Relaxed structures from a DFT study of Ca on Hf's site next to interstitial H in HfO2 (P21/c)

They can include metastable forms and reference structures, such as a clean host or a free molecule. Learned potentials proposed many of the starting structures, and made any amorphous part.

A periodic cell (CaHHf47O96, charge -3), relaxed in HSE06:
145
Lattice="-4.2489 10.3633 -5.2169 4.2489 10.3633 5.2169 11.0918 -5.1816 -5.2374" pbc="T T T"
Hf 7.71 5.427 -8.958
O 6.14 6.563 -7.966
O 6.585 3.966 -7.849
O 6.665 9.05 -7.731
O 8.483 0.715 -7.066
O 8.49 6.109 -7.118
O 8.501 11.262 -7.052
O 3.351 6.059 -7.028
Hf 5.08 4.963 -6.756
Hf 5.081 10.153 -6.752
Ca 7.33 2.448 -6.329
Hf 2.168 7.566 -6.292
Hf 7.317 7.551 -6.346
O 9.051 -1.778 -6.061
O 3.884 3.45 -6.043
O -1.192 8.618 -6.016
O 3.907 8.64 -6.032
O 9.02 8.666 -6.029
O 8.877 3.892 -5.672
O 10.847 -3.932 -5.365
O 10.831 1.26 -5.352
O 10.861 6.4 -5.358
O 5.744 6.491 -5.377
O 10.864 11.628 -5.378
O 0.628 6.431 -5.321
O 0.617 11.626 -5.322
O 5.724 11.633 -5.335
O 5.628 1.191 -5.249
O 6.075 4.026 -5.062
O 1.11 9.11 -5.113
O 6.223 9.128 -5.123
O 8.065 6.869 -4.456
O 2.951 6.903 -4.422
O 2.933 12.114 -4.398
O 8.041 12.072 -4.443
O -2.222 12.177 -4.42
O 8.104 1.668 -4.313
Hf 9.76 -2.358 -4.153
Hf 4.669 7.988 -4.158
Hf 9.767 7.975 -4.152
Hf 4.667 2.787 -4.145
Hf 9.704 2.856 -4.137
Hf -0.473 13.177 -4.121
Hf 4.649 13.173 -4.121
Hf 9.776 13.173 -4.14
Hf -0.496 8.002 -4.008
Hf 11.973 0.236 -3.719
Hf 6.869 0.251 -3.713
Hf 1.785 5.381 -3.709
Hf 6.882 5.385 -3.711
Hf 11.971 5.379 -3.739
Hf 1.76 10.582 -3.705
Hf 6.887 10.574 -3.701
Hf 11.988 10.58 -3.682
Hf 6.865 15.767 -3.689
O -1.573 9.693 -3.575
O 3.526 9.529 -3.453
O 8.581 -0.894 -3.408
O 3.483 4.297 -3.406
O 8.566 9.447 -3.413
O 8.514 14.631 -3.413
O 3.48 14.696 -3.407
O 8.505 4.247 -3.234
O 10.337 11.632 -2.827
O 5.302 1.343 -2.684
O 10.437 1.332 -2.706
O 0.272 6.438 -2.739
O 5.326 6.508 -2.749
O 10.41 6.495 -2.74
O 0.224 11.735 -2.729
O 5.319 11.695 -2.727
O 5.29 16.886 -2.716
O 5.775 -1.337 -2.499
O 0.692 3.814 -2.519
O 5.79 3.843 -2.472
O 10.889 3.858 -2.509
O 5.797 9.018 -2.504
O 10.894 8.994 -2.516
O 0.856 9.085 -2.54
O 0.674 14.229 -2.485
O 5.769 14.21 -2.495
H -1.078 8.077 -2.097
O 2.487 0.858 -1.788
O 7.599 0.854 -1.767
O 12.722 6.035 -1.841
O 2.531 6.06 -1.813
O 7.631 6.093 -1.795
O 2.529 11.244 -1.811
O 7.613 11.222 -1.813
O 2.488 16.4 -1.783
Hf -0.94 10.027 -1.576
Hf 4.215 -0.229 -1.499
Hf -0.906 4.967 -1.549
Hf 4.225 4.968 -1.534
Hf 9.325 4.964 -1.496
Hf 4.216 10.138 -1.542
Hf 9.374 10.186 -1.527
Hf -0.885 15.34 -1.518
Hf 4.214 15.331 -1.508
Hf 1.329 2.388 -1.093
Hf 6.436 2.377 -1.075
Hf 11.547 2.372 -1.1
Hf 11.559 7.547 -1.105
Hf 1.286 7.564 -1.112
Hf 6.462 7.572 -1.089
Hf 1.309 12.715 -1.092
Hf 6.441 12.731 -1.094
Hf 1.339 17.935 -1.078
O 3.058 3.461 -0.818
O 13.258 3.472 -0.816
O 3.061 8.627 -0.825
O 8.166 8.673 -0.786
O 3.05 13.802 -0.824
O 8.138 3.482 -0.749
O 4.897 6.444 -0.128
O 9.984 6.453 -0.106
O 4.869 11.603 -0.126
O 0.239 3.936 0.112
O 5.347 3.934 0.13
O 10.463 3.931 0.109
O 0.293 9.059 0.099
O 5.36 9.109 0.109
O 10.508 9.088 0.099
O 0.238 14.273 0.117
O 5.354 14.278 0.098
O 0.245 19.469 0.07
O 2.078 6.888 0.774
O 7.189 6.919 0.818
O 12.305 6.881 0.782
O 2.073 12.061 0.795
O 7.146 12.1 0.812
O 2.04 17.305 0.847
Hf 3.784 7.98 1.06
Hf 8.915 8.01 1.082
Hf 3.793 13.152 1.068
Hf 6.01 5.404 1.525
Hf 6.008 10.576 1.522
O 2.641 14.654 1.749
O 2.616 4.335 1.807
O 2.609 9.475 1.795
O 7.723 9.5 1.816
O 4.449 6.523 2.476
O 4.433 11.678 2.485
O 4.922 9.022 2.705
Hf 3.352 10.138 3.679

A periodic cell (CaHHf47O96, charge -2, net moment 1 μB), relaxed in HSE06:
145
Lattice="-4.2489 10.3633 -5.2169 4.2489 10.3633 5.2169 11.0918 -5.1816 -5.2374" pbc="T T T"
Hf 7.718 5.391 -8.93
O 6.157 6.557 -7.948
O 6.56 3.955 -7.845
O 6.656 9.047 -7.729
O 8.47 6.046 -7.037
O 3.344 6.054 -7.033
O 8.499 11.247 -7.044
O 8.457 0.625 -6.947
Hf 5.073 4.972 -6.763
Hf 5.076 10.158 -6.754
H 8.061 -0.066 -6.394
Ca 7.276 2.468 -6.321
Hf 2.189 7.57 -6.312
Hf 7.301 7.564 -6.332
O 3.899 3.446 -6.055
O 8.958 -1.689 -5.983
O 9.196 3.457 -6.021
O -1.195 8.617 -6.016
O 3.911 8.646 -6.031
O 9.03 8.645 -6.036
O 5.732 6.494 -5.36
O 10.873 11.61 -5.382
O 10.823 -3.948 -5.334
O 5.622 1.19 -5.251
O 10.895 1.214 -5.339
O 0.624 6.446 -5.339
O 10.853 6.441 -5.343
O 0.615 11.616 -5.319
O 5.727 11.633 -5.339
O 6.112 4.033 -5.082
O 1.104 9.112 -5.104
O 6.223 9.13 -5.125
O 2.946 6.935 -4.431
O 8.043 6.905 -4.434
O -2.187 12.089 -4.415
O 2.919 12.107 -4.396
O 8.042 12.077 -4.438
O 8.081 1.682 -4.295
Hf 4.663 2.805 -4.156
Hf 9.743 2.789 -4.172
Hf 4.662 7.997 -4.152
Hf 9.745 -2.362 -4.141
Hf -0.461 7.989 -4.115
Hf 9.754 7.979 -4.141
Hf -0.481 13.166 -4.146
Hf 4.65 13.169 -4.147
Hf 9.771 13.172 -4.138
Hf 11.969 10.546 -3.752
Hf 6.85 0.249 -3.688
Hf 11.985 0.226 -3.712
Hf 1.777 5.409 -3.721
Hf 6.854 5.406 -3.711
Hf 11.997 5.388 -3.714
Hf 1.757 10.582 -3.697
Hf 6.88 10.582 -3.706
Hf 6.853 15.753 -3.706
O 8.567 -0.891 -3.389
O 8.585 4.324 -3.435
O 3.522 4.36 -3.449
O -1.628 9.509 -3.422
O 3.489 9.515 -3.431
O 8.574 9.47 -3.421
O 8.512 14.635 -3.425
O 3.48 14.689 -3.429
O 10.385 11.618 -2.833
O 10.437 1.327 -2.717
O 5.286 1.353 -2.682
O 0.199 6.518 -2.72
O 5.315 6.532 -2.734
O 10.417 6.506 -2.737
O 0.211 11.716 -2.726
O 5.304 11.7 -2.736
O 5.289 16.883 -2.73
O 0.886 3.852 -2.601
O 5.769 -1.335 -2.497
O 5.799 3.85 -2.487
O 10.899 3.845 -2.513
O 0.686 9.032 -2.506
O 5.792 9.032 -2.507
O 10.914 9.011 -2.514
O 0.679 14.215 -2.494
O 5.769 14.206 -2.521
O 2.482 0.842 -1.8
O 7.58 0.842 -1.754
O 12.738 6.045 -1.819
O 2.511 6.066 -1.82
O 7.618 6.056 -1.806
O 2.5 11.219 -1.8
O 7.605 11.226 -1.815
O 2.491 16.4 -1.79
Hf -0.724 4.821 -1.573
Hf 9.328 4.957 -1.551
Hf 4.206 -0.21 -1.519
Hf 4.211 4.961 -1.542
Hf -0.881 10.146 -1.515
Hf 4.225 10.143 -1.533
Hf 9.347 10.183 -1.527
Hf -0.891 15.327 -1.535
Hf 4.219 15.328 -1.53
Hf 1.28 2.379 -1.097
Hf 6.425 2.379 -1.083
Hf 11.553 2.377 -1.103
Hf 11.55 7.534 -1.087
Hf 1.319 7.558 -1.076
Hf 6.451 7.563 -1.094
Hf 1.335 12.732 -1.089
Hf 6.437 12.746 -1.1
Hf 1.328 17.923 -1.088
O 3.046 3.466 -0.813
O 8.155 3.454 -0.819
O 13.274 3.461 -0.818
O 3.069 8.629 -0.82
O 8.167 8.649 -0.811
O 3.049 13.811 -0.82
O 4.889 6.435 -0.127
O 9.973 6.431 -0.126
O 4.872 11.612 -0.131
O 0.281 3.897 0.141
O 5.352 3.925 0.116
O 10.457 3.925 0.087
O 0.351 9.113 0.131
O 5.368 9.109 0.102
O 10.49 9.096 0.1
O 0.243 14.279 0.113
O 5.358 14.299 0.061
O 0.26 19.454 0.082
O 2.103 6.89 0.799
O 7.181 6.916 0.808
O 12.29 6.882 0.798
O 2.078 12.08 0.801
O 7.15 12.12 0.808
O 2.053 17.271 0.869
Hf 3.801 7.985 1.073
Hf 8.908 8 1.073
Hf 3.813 13.154 1.088
Hf 6.007 5.396 1.514
Hf 6.019 10.586 1.514
O 2.616 4.313 1.807
O 2.63 9.487 1.807
O 7.732 9.5 1.799
O 2.665 14.673 1.773
O 4.449 6.512 2.48
O 4.443 11.651 2.477
O 4.937 9.006 2.71
Hf 3.367 10.139 3.691

A periodic cell (CaHHf47O96, net moment 1 μB), relaxed in HSE06:
145
Lattice="-4.2489 10.3633 -5.2169 4.2489 10.3633 5.2169 11.0918 -5.1816 -5.2374" pbc="T T T"
Hf 7.711 5.371 -8.922
O 6.167 6.558 -7.954
O 6.545 3.957 -7.831
O 6.656 9.052 -7.738
O 3.353 6.087 -7.054
O 8.638 0.936 -7.013
O 8.458 6.002 -7.013
O 8.499 11.236 -7.044
H 9.099 1.801 -6.929
Hf 5.051 4.986 -6.761
Hf 5.119 10.145 -6.784
Ca 7.139 2.503 -6.281
Hf 2.184 7.564 -6.31
Hf 7.31 7.555 -6.329
O 9.021 -1.701 -6.033
O 9.195 3.333 -6.037
O 3.894 3.447 -6.038
O -1.203 8.627 -6.02
O 9.037 8.632 -6.049
O 3.865 8.73 -6.017
O 5.724 6.504 -5.366
O 5.735 11.621 -5.363
O 10.868 11.614 -5.368
O 10.853 -3.943 -5.347
O 10.881 1.219 -5.341
O 0.628 6.443 -5.341
O 10.852 6.432 -5.347
O 0.618 11.618 -5.319
O 5.643 1.158 -5.224
O 6.079 4.042 -5.055
O 1.097 9.109 -5.109
O 6.222 9.121 -5.14
O 2.962 12.027 -4.494
O 2.945 6.902 -4.443
O 8.042 6.911 -4.438
O -2.177 12.075 -4.4
O 8.044 12.075 -4.441
Hf 4.657 8.008 -4.157
Hf 4.65 13.163 -4.16
Hf 9.75 -2.379 -4.148
O 8.058 1.703 -4.125
Hf 4.633 2.801 -4.131
Hf 9.841 2.844 -4.126
Hf -0.46 7.983 -4.138
Hf 9.76 7.987 -4.148
Hf -0.466 13.155 -4.125
Hf 9.763 13.175 -4.136
Hf 6.767 0.139 -3.704
Hf 12.01 0.216 -3.715
Hf 1.769 5.404 -3.713
Hf 6.853 5.422 -3.714
Hf 12.009 5.412 -3.709
Hf 1.755 10.575 -3.698
Hf 6.879 10.579 -3.713
Hf 11.967 10.575 -3.733
Hf 6.85 15.757 -3.718
O 8.603 4.332 -3.461
O 8.554 -0.914 -3.412
O 3.46 4.311 -3.408
O -1.644 9.476 -3.405
O 3.462 9.481 -3.406
O 8.579 9.472 -3.425
O 3.457 14.646 -3.417
O 8.503 14.638 -3.418
O 10.393 11.628 -2.805
O 5.288 1.331 -2.669
O 10.464 1.344 -2.74
O 0.194 6.503 -2.724
O 5.294 6.526 -2.739
O 10.426 6.528 -2.736
O 0.195 11.69 -2.718
O 5.305 11.696 -2.747
O 5.285 16.888 -2.735
O 5.778 -1.324 -2.498
O 0.715 3.819 -2.504
O 5.773 3.857 -2.488
O 10.908 3.861 -2.511
O 0.679 9.023 -2.501
O 5.783 9.031 -2.522
O 10.927 9.043 -2.503
O 0.675 14.203 -2.496
O 5.766 14.211 -2.51
O 7.695 0.994 -1.96
O 2.492 0.842 -1.801
O 2.497 6.054 -1.815
O 7.609 6.058 -1.823
O 12.749 6.061 -1.832
O 7.609 11.231 -1.821
O 2.517 11.257 -1.834
O 2.502 16.413 -1.821
Hf 4.202 -0.216 -1.512
Hf -0.788 4.876 -1.512
Hf 4.208 4.967 -1.53
Hf 9.32 4.97 -1.549
Hf -0.899 10.119 -1.512
Hf 4.221 10.148 -1.541
Hf 9.342 10.165 -1.537
Hf -0.887 15.328 -1.525
Hf 4.213 15.325 -1.534
Hf 1.345 2.341 -1.073
Hf 6.409 2.41 -1.095
Hf 11.566 2.375 -1.096
Hf 11.553 7.548 -1.107
Hf 1.335 7.561 -1.086
Hf 6.433 7.561 -1.108
Hf 1.322 12.731 -1.09
Hf 6.435 12.738 -1.104
Hf 1.324 17.916 -1.093
O 3.051 3.447 -0.804
O 8.134 3.486 -0.817
O 13.272 3.47 -0.812
O 3.053 8.644 -0.81
O 8.15 8.642 -0.821
O 3.031 13.838 -0.795
O 4.872 6.432 -0.126
O 9.976 6.425 -0.137
O 4.863 11.617 -0.131
O 0.265 3.891 0.117
O 5.354 3.914 0.112
O 10.45 3.916 0.086
O 10.471 9.048 0.09
O 0.321 9.115 0.14
O 5.362 9.106 0.095
O 0.243 14.292 0.12
O 5.346 14.296 0.101
O 0.256 19.452 0.089
O 2.087 6.9 0.798
O 7.172 6.89 0.782
O 12.302 6.876 0.765
O 2.083 12.076 0.784
O 7.146 12.101 0.808
O 2.076 17.248 0.811
Hf 3.797 7.988 1.077
Hf 8.872 7.97 1.058
Hf 3.791 13.166 1.074
Hf 6.002 5.389 1.516
Hf 6.004 10.574 1.507
O 2.624 4.31 1.801
O 2.626 9.489 1.808
O 7.73 9.493 1.798
O 2.611 14.645 1.843
O 4.444 6.511 2.484
O 4.445 11.69 2.49
O 4.933 9.018 2.707
Hf 3.367 10.139 3.691

A periodic cell (CaHHf47O96, charge +2, net moment 1 μB), relaxed in HSE06:
145
Lattice="-4.2489 10.3633 -5.2169 4.2489 10.3633 5.2169 11.0918 -5.1816 -5.2374" pbc="T T T"
Ca 7.531 5.243 -8.966
O 6.088 6.594 -7.83
O 6.515 3.737 -7.669
O 6.668 9.098 -7.743
O 8.782 6.429 -7.366
O 8.504 11.353 -7.054
O 8.478 0.887 -7.04
O 3.332 6.03 -7.033
Hf 5.042 10.128 -6.769
Hf 5.062 4.982 -6.736
Hf 7.274 2.364 -6.307
Hf 2.2 7.561 -6.329
Hf 7.243 7.628 -6.326
O 8.983 3.585 -6.115
O 9.039 -1.716 -6.042
O 3.887 3.484 -5.991
O -1.198 8.634 -6.023
O 3.913 8.621 -6.024
O 8.968 8.746 -5.998
O 10.932 -3.823 -5.425
O 10.847 1.276 -5.359
O 5.732 1.247 -5.327
O 0.627 6.445 -5.342
O 5.732 6.437 -5.292
O 10.881 6.42 -5.346
O 0.571 11.617 -5.277
O 5.688 11.586 -5.346
O 10.844 11.585 -5.314
O 6.208 3.923 -5.087
O 1.122 9.102 -5.112
O 6.221 9.078 -5.127
O 8.135 6.753 -4.626
O 8.025 12.043 -4.473
O 8.058 1.727 -4.445
O 2.933 6.882 -4.413
O 2.927 12.085 -4.418
Hf 9.753 2.82 -4.169
Hf -0.394 7.89 -4.183
Hf 9.759 7.977 -4.169
Hf 9.797 -2.383 -4.136
Hf 4.653 2.796 -4.125
Hf 4.651 7.955 -4.121
Hf 9.72 13.098 -4.081
Hf 4.645 13.172 -4.129
H -1.167 10.43 -4.016
Hf -0.377 13.231 -4.005
Hf 6.87 0.214 -3.708
Hf 12.001 0.241 -3.72
Hf 1.79 5.377 -3.7
Hf 6.868 5.39 -3.709
Hf 11.995 5.388 -3.688
Hf 1.809 10.564 -3.694
Hf 6.868 10.552 -3.694
Hf 11.98 10.564 -3.711
Hf 6.869 15.766 -3.717
O -1.438 9.639 -3.535
O -2.179 12.166 -3.463
O 8.574 14.669 -3.456
O 8.585 -0.88 -3.433
O 8.572 4.287 -3.417
O 8.548 9.406 -3.384
O 3.5 9.481 -3.418
O 3.473 14.672 -3.411
O 3.441 4.235 -3.325
O 10.385 1.342 -2.752
O 5.298 1.331 -2.705
O 0.222 6.488 -2.734
O 5.282 6.479 -2.695
O 10.436 6.51 -2.741
O 10.401 11.637 -2.727
O 0.286 11.693 -2.689
O 5.315 11.683 -2.738
O 5.297 16.88 -2.733
O 5.795 -1.332 -2.508
O 0.653 3.846 -2.535
O 5.779 3.844 -2.472
O 10.877 3.839 -2.528
O 0.694 9.003 -2.476
O 5.797 9.002 -2.51
O 10.905 9.022 -2.514
O 0.685 14.224 -2.462
O 5.787 14.199 -2.521
O 7.651 6.11 -1.873
O 7.601 0.871 -1.82
O 2.497 5.996 -1.775
O 12.741 6.032 -1.798
O 2.533 11.214 -1.79
O 7.636 11.248 -1.839
O 2.503 16.405 -1.777
O 2.462 0.874 -1.716
Hf 4.219 -0.207 -1.525
Hf 4.213 4.929 -1.475
Hf -0.92 4.99 -1.523
Hf 9.325 4.974 -1.548
Hf -0.76 10.143 -1.489
Hf 4.245 10.145 -1.524
Hf 9.33 10.119 -1.528
Hf 4.235 15.331 -1.546
Hf -0.907 15.361 -1.495
Hf 1.267 2.464 -1.199
Hf 11.406 2.319 -1.128
Hf 6.434 2.374 -1.078
Hf 1.365 7.533 -1.08
Hf 6.437 7.549 -1.086
Hf 11.564 7.564 -1.09
Hf 1.363 12.731 -1.065
Hf 6.451 12.737 -1.097
Hf 1.314 17.94 -1.082
O 8.148 3.471 -0.805
O 13.097 3.581 -0.812
O 3.067 8.632 -0.806
O 8.14 8.655 -0.777
O 3.062 13.817 -0.818
O 2.995 3.369 -0.636
O 4.875 6.431 -0.096
O 9.996 6.435 -0.125
O 4.891 11.624 -0.128
O 0.014 19.33 -0.054
O 0.281 3.943 0.101
O 5.364 3.934 0.14
O 10.47 3.907 0.085
O 0.253 9.105 0.112
O 5.37 9.112 0.103
O 10.476 9.098 0.098
O 0.239 14.255 0.123
O 5.364 14.303 0.095
O 2.073 6.928 0.8
O 7.194 6.896 0.798
O 12.323 6.897 0.788
O 2.084 12.073 0.819
O 7.191 12.075 0.803
O 2.038 17.349 0.857
Hf 3.787 13.182 1.044
Hf 3.806 7.991 1.083
Hf 8.906 7.993 1.081
Hf 6.025 5.427 1.546
Hf 6.03 10.566 1.507
O 2.667 4.417 1.814
O 2.62 9.475 1.847
O 7.739 9.509 1.817
O 2.623 14.7 1.785
O 4.449 11.706 2.445
O 4.457 6.551 2.522
O 4.963 9.058 2.69
Hf 3.432 10.234 3.648

A periodic cell (CaHHf47O96, charge +1), relaxed in HSE06:
145
Lattice="-4.2489 10.3633 -5.2169 4.2489 10.3633 5.2169 11.0918 -5.1816 -5.2374" pbc="T T T"
Ca 7.541 5.264 -8.951
O 6.08 6.603 -7.823
O 6.515 3.753 -7.672
O 6.662 9.098 -7.748
O 8.779 6.418 -7.348
O 8.478 0.898 -7.051
O 8.473 11.27 -7.055
O 3.329 6.04 -7.03
Hf 5.067 10.165 -6.77
Hf 5.057 4.976 -6.741
Hf 7.267 2.373 -6.328
Hf 2.209 7.572 -6.335
Hf 7.238 7.631 -6.329
O 8.982 3.59 -6.128
O 9.024 -1.697 -6.036
O 3.875 3.485 -5.983
O -1.179 8.618 -6.039
O 3.919 8.642 -6.029
O 8.978 8.724 -6.013
O 10.898 -3.838 -5.421
O 10.843 1.273 -5.368
O 10.879 6.42 -5.353
O 5.728 1.258 -5.338
O 0.636 6.445 -5.35
O 5.728 6.444 -5.291
O 0.566 11.614 -5.284
O 5.714 11.612 -5.35
O 10.86 11.581 -5.334
O 6.202 3.925 -5.089
O 1.128 9.107 -5.118
O 6.225 9.089 -5.132
O 8.124 6.76 -4.62
O 8.057 1.733 -4.458
O 8.031 12.05 -4.453
O 2.932 6.891 -4.412
O 2.927 12.082 -4.429
Hf 9.758 2.82 -4.165
Hf -0.39 7.888 -4.194
Hf 9.755 7.982 -4.175
Hf 9.721 13.149 -4.157
Hf 9.791 -2.384 -4.139
Hf 4.647 2.795 -4.129
Hf 4.652 7.961 -4.128
Hf 4.655 13.172 -4.147
H -1.146 10.428 -4.038
Hf -0.384 13.23 -4.019
Hf 6.878 0.22 -3.717
Hf 11.994 0.237 -3.72
Hf 1.787 5.377 -3.704
Hf 6.863 5.391 -3.71
Hf 11.995 5.403 -3.693
Hf 1.809 10.567 -3.701
Hf 6.866 10.57 -3.707
Hf 11.971 10.574 -3.72
Hf 6.872 15.767 -3.723
O -1.427 9.646 -3.55
O 8.59 -0.867 -3.435
O 8.567 4.285 -3.419
O 8.546 9.417 -3.399
O 3.499 9.486 -3.423
O -2.189 12.192 -3.429
O 3.473 14.672 -3.42
O 8.571 14.683 -3.428
O 3.439 4.241 -3.332
O 10.402 1.367 -2.759
O 10.417 6.52 -2.75
O 5.297 1.329 -2.713
O 0.222 6.49 -2.742
O 5.276 6.48 -2.698
O 10.4 11.649 -2.748
O 0.284 11.692 -2.699
O 5.307 11.684 -2.741
O 5.298 16.884 -2.742
O 5.796 -1.328 -2.517
O 0.648 3.85 -2.533
O 5.769 3.842 -2.477
O 10.884 3.866 -2.532
O 0.698 9.001 -2.481
O 5.793 9.003 -2.515
O 10.902 9.028 -2.523
O 0.686 14.221 -2.475
O 5.786 14.198 -2.52
O 7.643 6.108 -1.874
O 7.606 0.883 -1.828
O 2.489 5.991 -1.773
O 12.738 6.074 -1.834
O 2.529 11.212 -1.796
O 7.624 11.245 -1.835
O 2.506 16.403 -1.789
O 2.455 0.861 -1.71
Hf 4.234 15.331 -1.555
Hf 4.216 -0.21 -1.535
Hf 4.201 4.922 -1.475
Hf -0.926 4.988 -1.527
Hf 9.327 4.974 -1.549
Hf -0.757 10.14 -1.494
Hf 4.243 10.143 -1.528
Hf 9.33 10.133 -1.543
Hf -0.913 15.361 -1.509
Hf 1.232 2.434 -1.206
Hf 6.432 2.375 -1.085
Hf 11.524 2.386 -1.115
Hf 1.36 7.533 -1.082
Hf 6.434 7.55 -1.091
Hf 11.561 7.566 -1.105
Hf 1.362 12.737 -1.073
Hf 6.444 12.735 -1.095
Hf 1.312 17.945 -1.083
O 8.131 3.48 -0.812
O 13.176 3.509 -0.815
O 3.069 8.622 -0.82
O 8.139 8.658 -0.79
O 3.064 13.818 -0.826
O 2.982 3.351 -0.652
O 4.872 6.429 -0.102
O 9.992 6.449 -0.136
O 4.884 11.622 -0.132
O 0.126 19.348 -0.01
O 0.273 3.931 0.099
O 5.356 3.932 0.131
O 10.441 3.929 0.09
O 0.25 9.103 0.105
O 5.363 9.112 0.103
O 10.469 9.114 0.092
O 0.237 14.255 0.116
O 5.359 14.302 0.097
O 2.061 6.938 0.805
O 7.192 6.9 0.79
O 12.315 6.902 0.78
O 2.079 12.086 0.799
O 7.18 12.073 0.81
O 2.059 17.332 0.846
Hf 3.797 7.993 1.083
Hf 8.905 8 1.07
Hf 3.782 13.179 1.05
Hf 6.024 5.427 1.54
Hf 6.004 10.568 1.518
O 2.68 4.425 1.783
O 2.615 9.492 1.811
O 7.727 9.508 1.813
O 2.614 14.695 1.787
O 4.442 11.709 2.443
O 4.456 6.547 2.511
O 4.935 9.048 2.692
Hf 3.351 10.134 3.695

A periodic cell (CaHHf47O96, net moment 1 μB), relaxed in HSE06:
145
Lattice="-4.2489 10.3633 -5.2169 4.2489 10.3633 5.2169 11.0918 -5.1816 -5.2374" pbc="T T T"
Ca 7.555 5.347 -8.919
O 6.064 6.631 -7.821
O 6.535 3.748 -7.672
O 6.658 9.097 -7.729
O 8.485 11.262 -7.051
O 8.483 0.86 -7.04
O 3.334 6.028 -7.013
Hf 5.062 10.169 -6.761
Hf 5.077 4.97 -6.74
O 8.51 6.077 -6.741
Hf 7.296 2.358 -6.332
Hf 2.206 7.558 -6.318
Hf 7.206 7.639 -6.31
O 9.059 3.448 -6.112
O 9 -1.695 -6.032
O 3.896 3.464 -6.016
O -1.19 8.647 -6.004
O 3.921 8.637 -6.026
O 8.994 8.688 -6.018
O 10.771 -3.852 -5.412
O 10.86 1.26 -5.351
O 5.736 1.25 -5.348
O 0.62 6.448 -5.326
O 5.729 6.438 -5.273
O 10.905 6.436 -5.33
O 0.635 11.611 -5.326
O 5.724 11.613 -5.338
O 10.87 11.582 -5.339
O 6.216 3.915 -5.102
O 1.128 9.105 -5.107
O 6.212 9.094 -5.101
O 8.136 6.778 -4.57
O 8.048 1.729 -4.434
O 2.919 6.905 -4.409
O -2.092 12.078 -4.416
O 2.94 12.085 -4.419
O 8.043 12.053 -4.437
Hf 9.761 2.8 -4.159
Hf -0.397 7.931 -4.156
Hf 9.802 8.003 -4.165
Hf 9.748 13.159 -4.152
Hf 9.769 -2.382 -4.144
Hf 4.648 2.796 -4.144
Hf 4.632 7.975 -4.117
Hf -0.463 13.192 -4.135
Hf 4.656 13.177 -4.139
H -1.337 10.523 -3.998
Hf 6.873 0.217 -3.715
Hf 11.986 0.228 -3.711
Hf 1.774 5.369 -3.685
Hf 6.848 5.36 -3.704
Hf 12.011 5.407 -3.685
Hf 1.774 10.586 -3.694
Hf 6.867 10.576 -3.697
Hf 12.002 10.582 -3.709
Hf 6.873 15.76 -3.708
O -1.443 9.694 -3.48
O 8.586 -0.857 -3.425
O 3.495 4.309 -3.41
O 8.58 4.292 -3.437
O 8.548 9.41 -3.404
O 3.48 9.5 -3.414
O 3.474 14.669 -3.404
O 8.588 14.696 -3.431
O 10.414 11.643 -2.752
O 5.308 1.337 -2.73
O 10.406 1.355 -2.743
O 0.211 6.496 -2.722
O 5.306 6.513 -2.708
O 10.417 6.523 -2.746
O 0.207 11.7 -2.697
O 5.309 11.694 -2.73
O 5.299 16.882 -2.727
O 5.802 -1.334 -2.509
O 0.686 3.832 -2.483
O 5.799 3.852 -2.5
O 10.888 3.857 -2.519
O 0.7 9 -2.478
O 5.779 9.022 -2.499
O 10.905 9.025 -2.525
O 0.679 14.222 -2.482
O 5.786 14.204 -2.508
O 7.648 6.104 -1.883
O 2.522 0.867 -1.811
O 7.608 0.882 -1.82
O 2.518 6.046 -1.806
O 12.718 6.055 -1.816
O 2.509 11.23 -1.802
O 7.625 11.235 -1.83
O 2.506 16.413 -1.783
Hf 9.337 4.972 -1.551
Hf 4.233 -0.219 -1.538
Hf -0.887 4.952 -1.514
Hf 4.233 4.966 -1.512
Hf 4.228 10.149 -1.52
Hf 9.337 10.135 -1.542
Hf -0.902 15.336 -1.521
Hf 4.224 15.331 -1.532
Hf -0.785 10.143 -1.439
Hf 6.438 2.383 -1.085
Hf 11.541 2.382 -1.103
Hf 1.354 7.535 -1.08
Hf 6.442 7.559 -1.086
Hf 11.556 7.561 -1.096
Hf 6.445 12.737 -1.094
Hf 1.36 12.755 -1.082
Hf 1.312 17.949 -1.074
Hf 1.338 2.345 -1.038
O 3.055 3.482 -0.802
O 8.147 3.483 -0.809
O 13.197 3.494 -0.808
O 3.056 8.643 -0.803
O 8.147 8.653 -0.795
O 3.07 13.819 -0.801
O 4.879 6.441 -0.103
O 9.982 6.436 -0.133
O 4.882 11.621 -0.119
O 0.152 19.373 0.016
O 0.246 3.933 0.126
O 5.376 3.936 0.11
O 10.455 3.925 0.101
O 0.259 9.109 0.125
O 5.363 9.108 0.104
O 10.462 9.109 0.093
O 0.252 14.268 0.12
O 5.368 14.293 0.111
O 2.081 6.909 0.803
O 7.197 6.882 0.786
O 12.276 6.922 0.802
O 2.093 12.091 0.816
O 7.191 12.073 0.788
O 2.063 17.342 0.863
Hf 3.8 7.993 1.09
Hf 8.905 7.984 1.074
Hf 3.813 13.163 1.1
Hf 6.01 5.403 1.54
Hf 6.013 10.574 1.524
O 2.619 4.334 1.807
O 2.619 9.488 1.818
O 7.733 9.48 1.809
O 2.636 14.686 1.797
O 4.447 6.531 2.505
O 4.462 11.683 2.487
O 4.943 9.034 2.701
Hf 3.359 10.146 3.712
